Calculated properties

PBEsol ΔSCF on r2SCAN+rVV10 geometries gives a surface Al atom (bonded to 3 O, and to Cl of the adsorbate; 0.2 Å below the adsorbate-free surface's top heavy atom) beside intact adsorbed BCl3 on clean amorphous Al2O3 surface (surface coverage 0.90 nm⁻²) (remark: its lab check passed, but had no case like this; one small patch, and a learned potential made the glass; its calibration, in a metal, may not carry over; at best metastable, as a reacted form is lower; a bond of the surface opens) an Al 2p3/2 core ionization energy (relative to the vacuum level of the surface with no adsorbate, calibrated using one experimental peak) of 79.30 eV.
PBEsol ΔSCF on r2SCAN+rVV10 geometries predicts that a surface Al atom (bonded to 6 Al, and to Cl of the adsorbate; 0.4 Å above the adsorbate-free surface's top heavy atom; one of 2 alike) beside reacted Cl2 (split into 2 × Cl (on Al)) on bare Al(111) (coverage 0.91 per nm²) (remark: its lab check passed, but had no case like this; other products may be lower) has a binding energy of the Al 2p3/2 photoemission line (zero at the Fermi level, calibrated using one measured line) of 73.02 eV and an Al 2p3/2 relative binding energy (substrate line set to zero) of 0.38 eV.